DFT results

formula & system & functional & remark & result \\
\hline
CF$_{2}$C(O)O adsorbed on the Ir(111) surface & - & optB88-vdW//rev-vdW-DF2 & the same calculation in rev-vdW-DF2 missed its lab check & energy of formation from H$_{2}$O(g), CH$_{4}$(g), HF(g) and H$_{2}$(g) 3.84 eV \\
N(CH$_{3}$)$_{2}$ adspecies on the Al termination of CuAl$_{2}$(001) (theta phase) & - & optB88-vdW//rev-vdW-DF2 & the same calculation in rev-vdW-DF2 missed its lab check & ΔE$_{form}$ with CH$_{4}$, NH$_{3}$ and H$_{2}$ gases as the energy reference 0.76 eV \\
cyclic surface species [C(C(CH$_{3}$)$_{2}$)CHCHC(CH$_{3}$)(O)CHCH] on Ru(10$\bar{1}$1) & - & rev-vdW-DF2 & this method missed its lab check & ΔE$_{form}$ with CH$_{4}$, H$_{2}$O and H$_{2}$ gases as the energy reference 6.31 eV \\
molecule of N$_{2}$ occupying an interstice of a low-density amorphous InGaZnO$_{4}$ network (mass density 5.53 g/cm³) & at a void-edge site hosting molecular N$_{2}$ at q = 0, neither N coordinated to a metal, E$_{F}$ = E$_{C}$, N$_{2}$ gas reference & HSE06 & a learned potential made the glass; not checked against measurements; without dispersion; one site in one model & formation energy in charge state 0 0.12 eV \\
nitrogen substituting for oxygen in amorphous gallium zinc oxide with Ga:Zn = 1:1 & O site, pre-defect bonds 1.83/1.88 Å to Ga and 1.99 Å to Zn, E$_{F}$ = E$_{C}$, vs. ½N$_{2}$ and ½O$_{2}$ & HSE06 & a learned potential made the glass; not checked against measurements, and a related check on crystals missed; one site in one model & formation energy in charge state +1 5.73 eV; formation energy in charge state -1 3.15 eV \\
CHNH2 adsorbed on Si-terminated ZrSi2(021) (axes c < a < b) & - & r2SCAN+rVV10//rev-vdW-DF2 & the same calculation in rev-vdW-DF2 missed its lab check & ΔE$_{form}$ with CH$_{4}$, NH$_{3}$ and H$_{2}$ gases as the energy reference 0.78 eV \\
nitrogen substituting for oxygen in amorphous gallium zinc oxide with Ga:Zn = 1:2 & O site, pre-defect bonds 1.83/1.85 Å to Ga and 1.99 Å to Zn, E$_{F}$ = E$_{C}$, vs. ½N$_{2}$ and ½O$_{2}$ & HSE06 & a learned potential made the glass; not checked against measurements, and a related check on crystals missed; one site in one model & formation energy in charge state +1 6.32 eV; formation energy in charge state -1 3.25 eV \\
SiH$_{2}$CH$_{3}$ adsorbed on the F-precovered (14.5 nm⁻²), Si-terminated (112) surface of tetragonal MoSi$_{2}$ & 1.24 nm² surface supercell & optB88-vdW//rev-vdW-DF2 & the same calculation in rev-vdW-DF2 missed its lab check on clean surfaces; the surface itself rearranges; the layer has a lower arrangement that the search missed; may include a further rebuilding of the surface & ΔE$_{form}$ with CH$_{4}$, SiH$_{4}$ and H$_{2}$ gases as the energy reference 0.00 eV; adsorption energy difference from the bare surface (positive if weaker) 0.66 eV \\
Co(Me-amd) adsorbed on Co(0001) & Me-amd: N,N'-dimethylacetamidinate & r2SCAN+rVV10//rev-vdW-DF2 & the same calculation in rev-vdW-DF2 missed its lab check & ΔE$_{form}$ (ref. Co(s), CH$_{4}$(g), NH$_{3}$(g), H$_{2}$(g)) 4.51 eV \\
O-site N dopant in amorphous InGaZnO (In/Ga/Zn = 4/1/1) & fourfold oxygen site, In–O bonds of 2.05, 2.18, 2.26 and 2.46 Å before substitution, ε$_{F}$ at the CBM, ½N$_{2}$ and ½O$_{2}$ as references & HSE06 & a learned potential made the glass; not checked against measurements, and a related check on crystals missed; one site in one model & formation energy in charge state +1 5.17 eV; formation energy in charge state -1 4.47 eV \\
Mo(cyclo[C(CHCH3)CHCHCHCHCH])(PhEt) adsorbed on Mo(110) & PhEt: ethylbenzene & rev-vdW-DF2 & this method missed its lab check & energy of formation from Mo(s), CH$_{4}$(g) and H$_{2}$(g) 11.32 eV \\
chlorine substituting for oxygen in amorphous indium zinc oxide with In:Zn = 5:1 & mean over sites, E$_{F}$ = E$_{c}$, versus ½Cl$_{2}$ and ½O$_{2}$ & r2SCAN & a learned potential made the glass; not checked against measurements; some sites trap no further electrons & formation energy in charge state +1 0.65 eV \\
interstitial F in a non-crystalline In-Ga-Zn mixed oxide (In:Ga:Zn = 10:1:1 by moles of metal) & fluoride when the charge is -1, F bridging Zn, In and In at 1.98, 2.22 and 2.54 Å respectively, Fermi level at the CB minimum, chemical potential set by ½F$_{2}$ & r2SCAN & a learned potential made the glass; not checked against measurements; one site in one model & formation energy in charge state -1 -3.07 eV \\
SiHN(C(CH$_{3}$)(NCH$_{3}$))(CH$_{3}$) at the Co/Si-terminated CoSi(100) surface & - & optB88-vdW//rev-vdW-DF2 & the same calculation in rev-vdW-DF2 missed its lab check & energy of formation from CH$_{4}$(g), NH$_{3}$(g), SiH$_{4}$(g) and H$_{2}$(g) 2.19 eV \\
interstitial H near the interface of SiO$_{2}$ on Si$_{0.75}$Ge$_{0.25}$(001) strained to Si & 3.9 Å into the Si0.75Ge0.25 from interface 2, bonded to 2 Si at charge +1, bonded to 1 Si at charge -1, Fermi level at the VBM of Si0.75Ge0.25, against H2 molecules & r2SCAN & one site in one model; not checked against measurements & defect formation energy in charge state +1 1.17 eV; defect formation energy in charge state 0 1.49 eV; defect formation energy in charge state -1 1.74 eV \\
V_O defect in the interface region of a-Al$_{2}$O$_{3}$ on a-In$_{3}$GaZn$_{2}$O$_{8}$ & at a depth of 5.4 Å in amorphous In$_{3}$GaZn$_{2}$O$_{8}$ from interface 1, with 3 In and 1 Zn nearest neighbors, E$_{F}$ = E$_{VBM}$ of a-In$_{3}$GaZn$_{2}$O$_{8}$, relative to molecular O$_{2}$ & r2SCAN & one site in one model; not converged with the cell's size; not checked against measurements & defect formation energy in charge state 0 3.70 eV \\
F on O's site in amorphous In-Ga-Zn oxide (In:Ga:Zn = 3:2:1) & mean over sites, Fermi level at the conduction band minimum, against ½F2 and ½O2 & HSE06 & a learned potential made the glass; not checked against measurements; some of its traps are shallow in r2SCAN, and may ionise in a larger cell & formation energy in charge state -1 0.60 eV \\
Al(CH$_{3}$)Cl adsorbed on the Ni(111) surface & - & rev-vdW-DF2 & this method missed its lab check; some starts fell apart, so it may be short-lived & ΔE$_{form}$ (ref. Al(s), CH$_{4}$(g), HCl(g), H$_{2}$(g)) -2.12 eV \\
Mo(OH)Cl$_{4}$ on Si-terminated Mo$_{3}$Si(110) & - & r2SCAN+rVV10//rev-vdW-DF2 & the same calculation in rev-vdW-DF2 missed its lab check & ΔE$_{form}$ (ref. Mo(s), HCl(g), H$_{2}$O(g), H$_{2}$(g)) -4.72 eV \\
N on O's site in amorphous In-Zn oxide (In:Zn = 1:1) & at an O site originally bonded to In at 2.08 Å, In at 2.09 Å, In at 2.26 Å, In at 2.33 Å, Fermi level at the conduction band minimum, against ½N2 and ½O2 & HISS & a learned potential made the glass; not checked against measurements, and a related check on crystals missed; one site in one model & formation energy in charge state +1 6.46 eV \\
atomic Si adsorbed on Al/Co-terminated CoAl(110) & - & optB88-vdW//rev-vdW-DF2 & the same calculation in rev-vdW-DF2 missed its lab check & formation energy relative to SiH$_{4}$(g) and H$_{2}$(g) -0.63 eV \\
AlH$_{3}$Br on Al/Sc-terminated Al$_{3}$Sc(111) & - & r2SCAN+rVV10//rev-vdW-DF2 & the same calculation in rev-vdW-DF2 missed its lab check; some starts fell apart, so it may be short-lived & energy of formation from Al(s), HBr(g) and H$_{2}$(g) -1.96 eV \\
F_i in a-In-Ga-O (In:Ga = 2:1) & fluoride site at q = -1, bond lengths F–Ga 1.87 Å and F–In 2.24 Å, E$_{F}$ at the CBM, referenced to ½F$_{2}$ & HISS & a learned potential made the glass; not checked against measurements; one site in one model & formation energy in charge state -1 -3.48 eV \\
O-site N dopant in amorphous InGaZnO (In/Ga/Zn = 2/3/1) & Fermi level at E$_{c}$, reference states 1/2 N$_{2}$ and 1/2 O$_{2}$, first shell of the O site before defect formation: Ga 1.91 Å, Zn 1.95 Å, Zn 1.98 Å, In 2.20 Å & HISS & a learned potential made the glass; not checked against measurements, and a related check on crystals missed; a single hole may be bound too weakly; one site in one model & formation energy in charge state 0 4.97 eV \\
interstitial H atom in the vicinity of the a-HfO$_{2}$/a-Al$_{2}$O$_{3}$ interface & amorphous Al$_{2}$O$_{3}$ layer, 1.4 Å away from interface 2, bonded to 1 oxygen when the charge is +1 and to 2 hafnium when it is -1, Fermi level at the top of the valence band of amorphous HfO$_{2}$, with respect to H$_{2}$ molecules & r2SCAN & one site in one model; the H stays a proton, with its electrons on the stack's own atoms; not checked against measurements & defect formation energy in charge state 0 1.89 eV \\
cyclo[CH2CH2CH2CHCHCH] adsorbed on Mo/N-terminated β-Mo2N(001) & - & rev-vdW-DF2 & this method missed its lab check & formation energy relative to CH$_{4}$(g) and H$_{2}$(g) 3.63 eV \\
F_i in a-Ga-Zn-O (Ga:Zn = 1:5) & fluoride site at q = -1, F–Zn bond lengths 2.01, 2.09 and 2.14 Å, E$_{F}$ at the CBM, referenced to ½F$_{2}$ & r2SCAN & a learned potential made the glass; not checked against measurements; one site in one model & formation energy in charge state -1 -3.32 eV \\
O-site F dopant in amorphous InGaZnO (In/Ga/Zn = 3/1/2) & mean over sites, E$_{F}$ = E$_{c}$, versus ½F$_{2}$ and ½O$_{2}$ & HISS & a learned potential made the glass; not checked against measurements; some sites trap no further electrons & formation energy in charge state +1 -0.69 eV \\
cyclo[CH(SiCl$_{2}$)CHCHCHCH](ads) on TaSi$_{2}$(10$\bar{1}$2), Si-terminated & - & rev-vdW-DF2 & this method missed its lab check & energy of formation from HCl(g), SiH$_{4}$(g), CH$_{4}$(g) and H$_{2}$(g) 2.48 eV \\
OSiO adsorbed on Ni/Si-terminated NiSi(111) & - & rev-vdW-DF2 & this method missed its lab check & ΔE$_{form}$ with H$_{2}$O, SiH$_{4}$ and H$_{2}$ gases as the energy reference -2.88 eV \\
interstitial H near the interface of Al2O3 on As-terminated In0.5Ga0.5As(001) & 1.3 Å into the In0.5Ga0.5As from interface 2, the lower As-terminated (001) face of In0.5Ga0.5As against Al2O3, bonded to 1 As at charge +1, bonded to 1 As at charge -1, Fermi level at the VBM of In0.5Ga0.5As, against H2 molecules & r2SCAN & one site in one model; not converged with the cell's size; not checked against measurements & defect formation energy in charge state -1 0.53 eV \\
CCC adsorbed on Si-terminated C54-TiSi2(111) & - & RPBE//rev-vdW-DF2 & the same calculation in rev-vdW-DF2 missed its lab check; the surface itself rearranges & formation energy relative to CH$_{4}$(g) and H$_{2}$(g) 6.10 eV \\